Computed values

crystal; system; method; remark; potential energy with respect to the substrate at rest and the projectile at infinite separation [eV]
F/Si(100)-(2×1) (two F per dimer, one on each atom); one impact of a neutral 25 eV F atom, incident along the normal, on a line that passes 1.31 Å from Si 2.5 Å below the top and 0.63 Å from Si 3.9 Å below the top, slab at 0 K, at the moment of the greatest force on the projectile; r²SCAN+rVV10 on r²SCAN geometries; "not checked against measurements; one trajectory, not a mean"; 11.58